First-principles data

- underdense amorphous InGaZnO4 of density 4.75 g/cm³, O atom (bonded to 2 In and 1 Ga at 1.82 to 2.22 Å), sample 4, generated by quenching, no defect introduced: DFT (r2SCAN) (remark: such values missed their lab check; a learned potential made the glass; the sign means little, as η is near 1) C_Q (e²qQ/h) of ¹⁷O 3.37 MHz, electric field gradient asymmetry parameter 0.97